At the r2SCAN meta-GGA level, hexagonal ReSrBaN₃ in P6₃/mmc shows a hole effective mass in the ab plane of 25 mₑ and a m*h,∥c of 0.40 mₑ.
At the r2SCAN meta-GGA level, SrAl3CmO7 in Cmm2 shows a m*h,∥c of 27 mₑ, a hole effective mass along the a axis of 36 mₑ and a hole mass along the b-axis of 36 mₑ.
According to r2SCAN+rVV10, RbAgPuTe3 in Cmcm has a m*h,∥c of 1.0 mₑ and a hole effective mass along the a axis of 1.5 mₑ.
According to r2SCAN meta-GGA, rhombohedral BiBO₃ in R3̄c has a hole effective mass in the ab plane of 1.0 mₑ and a m*h,∥c of 0.53 mₑ.
According to r2SCAN+rVV10, tetragonal Fr₂SeBr₄Cl₂ in I4/mmm has a hole effective mass in the ab plane of 0.91 mₑ.
At the r2SCAN+U level, monoclinic MnHPO₃ in P2₁/c shows a hole mass 16° off the ab-plane normal of 14 mₑ.
At the r2SCAN meta-GGA level, rhombohedral Hf₄GdLa₃O₁₄ in R3̄m shows a hole effective mass in the ab plane of 1.6 mₑ and a m*h,∥c of 1.7 mₑ.
According to r2SCAN meta-GGA, monoclinic Tm₂PrNa₃S₆ in C2/m has a hole mass along the b-axis of 0.97 mₑ, a hole effective mass along the a axis of 0.98 mₑ and a hole effective mass mh* normal to the (001) plane of 1.9 mₑ.
According to r2SCAN+rVV10, triclinic C₇H₇N₂O₈Pr in P1̄ has a hole effective mass at 7 degrees from the crystallographic a direction of 32 mₑ and a hole mass 14° off [011] of 33 mₑ.
According to r2SCAN+rVV10, CdSnGe2Cl8 in P-1 has a hole mass 9° off [011] of 1.5 mₑ, a hole mass 19° off [011̄] of 1.7 mₑ and a hole effective mass at 12 degrees from the crystallographic a direction of 2.9 mₑ.
According to r2SCAN meta-GGA, tetragonal Pu₃InK₄O₁₂ in I4/mmm has a hole effective mass in the ab plane of 11 mₑ and a m*h,∥c of 1.9 mₑ.
According to r2SCAN+rVV10, rhombohedral Cd₂EuI₆ in R3̄m has a hole effective mass in the ab plane of 6.8 mₑ.
According to r2SCAN+U, rhombohedral Mo₃Rb₂CsF₁₂ in R3̄m has a hole effective mass in the ab plane of 5.3 mₑ.
At the r2SCAN+rVV10 level, triclinic C₁₆H₂₂O₂ in P1̄ shows a hole mass 12° off [101̄] of 35 mₑ.
At the r2SCAN+rVV10 level, monoclinic GaCsBr₃ in P2₁/c shows a hole mass along the b-axis of 1.7 mₑ and a m*h,∥c of 13 mₑ.
At the r2SCAN meta-GGA level, BaP2O6 in P212121 shows a hole mass along the b-axis of 2.8 mₑ, a m*h,∥c of 13 mₑ and a hole effective mass along the a axis of 31 mₑ.
According to r2SCAN+rVV10, monoclinic C₁₈H₁₄O in P2₁ has a hole mass along the b-axis of 0.72 mₑ and a hole effective mass along the a axis of 1.3 mₑ.
According to r2SCAN+rVV10, monoclinic C₉H₃N₃ in C2/c has an effective hole mass along a direction tilted 2° from the normal to the b–c plane of 2.3 mₑ, an effective mass of holes at 2° to the c-axis of 12 mₑ and a hole mass along the b-axis of 14 mₑ.
At the r2SCAN meta-GGA level, 15R-ZnS in R3m shows a hole effective mass in the ab plane of 1.0 mₑ and a m*h,∥c of 1.3 mₑ. As measured, ZnS (hexagonal) has a hole mass of 1.4 m_e (along c, heavy hole). As measured, ZnS (α, P63mc) has a hole mass of 0.5 m_e (in the basal plane).
At the r2SCAN+rVV10 level, Ca2ThNpAs4 in P2/m shows an effective mass of holes at 3° to the c-axis of 0.38 mₑ, a hole mass along the b-axis of 0.62 mₑ and an effective hole mass along a direction tilted 3° from the normal to the b–c plane of 2.4 mₑ.
According to r2SCAN+U, rhombohedral Cr₃GaNa₄O₈ in R3̄m has a hole effective mass in the ab plane of 4.7 mₑ and a m*h,∥c of 8.0 mₑ.
At the r2SCAN meta-GGA level, NaGaNb(PO4)3 in R3c shows a hole effective mass in the ab plane of 1.7 mₑ and a m*h,∥c of 5.9 mₑ.
According to r2SCAN meta-GGA, orthorhombic Ag₃ClF₂ in Pmmn has a hole effective mass along the a axis of 0.71 mₑ, a m*h,∥c of 1.8 mₑ and a hole mass along the b-axis of 2.4 mₑ.
According to r2SCAN meta-GGA, rhombohedral PtPdF₆ in R3̄ has a hole effective mass in the ab plane of 3.7 mₑ and a m*h,∥c of 3.2 mₑ.